Simulation summary

the cubic CaS(100)/cubic Cu₃TaS₄(100) heterojunction was studied in r2SCAN+rVV10 with HSE06 band edges, where its valence-band edge of CaS above that of Cu₃TaS₄ equals 0.431 eV and its conduction-band edge of CaS above that of Cu₃TaS₄ equals 0.979 eV.
Within r2SCAN+rVV10 with HSE06 band edges, the cubic CaO(100)/orthorhombic Ca₂GeO₄(100) heterojunction is found to have a valence-band edge of CaO above that of Ca₂GeO₄ of 1.05 eV and a conduction-band edge of CaO above that of Ca₂GeO₄ of 0.906 eV.